First-principles data

* C10H12Cl2N4O2Zn (P-1, no. 2): r²SCAN+rVV10 ΔH_f -0.31 eV atom⁻¹